DFT results

| formula | symmetry | case | method | shortest He-Nb distance [Å] | shortest He-Al distance [Å] | distance of He from the nearest ideal Al site (a vacated one) [Å] |
|---|---|---|---|---|---|---|
| NbAl3 | I4/mmm | He trapped at a vacancy of Al, the lowest of the inequivalent Al sites, He next to 4 Nb and 8 Al | r²SCAN | 2.76 | 2.86 | 0.00 |